First-principles data

formula & symmetry & system & functional & Fermi-level renormalisation factor Z from single-shot GW on r²SCAN & G0W0 band narrowing at the Fermi level (r2SCAN starting point) [%] & occupied bandwidth from G₀W₀ on top of r²SCAN [eV] \\
\hline
Zr5Ge3 & P63/mcm & start: r²SCAN & G0W0@r2SCAN & 0.71 & 2 & 4.88 \\
Ti3WC4 & P63/mmc & start: r²SCAN & G0W0@r2SCAN & 0.73 & -16 & 7.63 \\
cubic titanium monocarbide & - & start: r²SCAN & G0W0@r2SCAN & 0.72 & -6 & 6.04 \\
LiCoP & Pnma & start: r²SCAN & G0W0@r2SCAN & 0.62 & 12 & 6.90 \\
Sc4TiTaC5 & Cm & start: r²SCAN & G0W0@r2SCAN & 0.70 & -7 & 4.91 \\